Simulation summary

According to HSE06 on r²SCAN geometries, a Zn atom (bonded to 4 O; 3.84 Å from the defect) (the higher in coupling of 2 such) at an O vacancy holding one H (charge -1; as H on metal; the missing O was bonded to 1 Ga and 2 Zn; nearest metals Ga at 1.5 Å, Zn at 1.5 Å, Zn at 1.9 Å, Zn at 3.1 Å and Zn at 3.2 Å) in amorphous gallium zinc oxide with an atomic Ga:Zn ratio of 1:5 (remark: such values missed their lab check; a learned potential made the glass; it may ionize in a larger cell; metals trap two of the electrons, and in HSE06 such forms are almost never as stable as charge +1) has a quadrupole coupling C_Q of ⁶⁷Zn of 32.2 MHz.